Calculated properties

crystal, symmetry, case, functional, work function [eV]
Ca4Cu, C2/m, (001) surface, r2SCAN, 2.90
orthorhombic Ta2SnSe4(010) surface, Imm2, -, r2SCAN, 3.59
Rh2In5, P63/mmc, (0001) surface, r²SCAN+rVV10, 3.83
orthorhombic Pd4GeSb(011) surface, Pnma, -, r2SCAN, 4.55
orthorhombic Ni2Y6Li(011) surface, Immm, -, r2SCAN, 2.96
rhombohedral Zr3N2(11-26) surface, R-3c, -, r²SCAN+rVV10, 3.04
tetragonal CoTa2(310) surface, I4/mcm, no spin, r2SCAN, 4.30
orthorhombic La3B2N4(101) surface, Immm, -, r2SCAN, 2.41
tetragonal RuAgO4(105) surface, I41/a, -, r2SCAN, 5.40
orthorhombic Ga3CuSr2(102) surface, Fmmm, -, r2SCAN, 3.31
orthorhombic PdCaGe2(100) surface, Cmcm, -, r2SCAN, 3.68
orthorhombic V2NbB4(110) surface, Immm, -, r2SCAN, 4.48
Mn4Al11, P-1, (1-20) surface, r2SCAN, 4.22
orthorhombic Sc5Sb4Se(105) surface, Immm, -, r²SCAN+rVV10, 3.99
tetragonal AgPd2Mn(100) surface, I4/mmm, -, r2SCAN, 4.53
trigonal GdLa2O3(10-13) surface, P-3m1, -, r2SCAN, 2.77